Calculated properties

LaLuScMg₃ in I4/mmm, tetragonal | r2SCAN meta-GGA | lowest q = 0 optical phonon frequency ν_opt (minus sign if imaginary): 54.53 cm⁻¹
Ta2MoB4 in Immm | GGA-PBEsol | lowest q = 0 optical phonon frequency ν_opt (minus sign if imaginary): 154.2 cm⁻¹